Simulation summary

PBEsol on HSE06 geometries run on monoclinic HfO2, substitutional Sc impurity at the Hf site (Sc(Hf)), charge 0, spin 1/2, about C1 symmetry, nucleus: Sc with 7 O at 2.05 to 2.33 Å, part of the defect, 2.19 Å from the atom with the most spin (remark: not checked against measurements; a lower, rearranged state exists) finished: CQ(⁴⁵Sc) = -9.80 MHz
DD-PBE0 on HSE06 geometries run on Si, interstitial Sc atom (Sc(i)), charge +1, spin 1, about C3v symmetry, nucleus: Sc with 10 Si at 2.50 to 2.82 Å, part of the defect and with the most spin (remark: not checked against measurements; the ground state is unsure) finished: CQ(⁴⁵Sc) = -4.86 MHz
PBEsol on HSE06 geometries run on low quartz (SiO2), substitutional Sc impurity at the Si site (Sc(Si)), charge +1, spin 1, about C1 symmetry, nucleus: Sc with 5 O at 1.85 to 2.32 Å, part of the defect, 3.27 Å from the atom with the most spin (remark: not checked against measurements; a lower, rearranged state exists) finished: CQ(⁴⁵Sc) = 35.4 MHz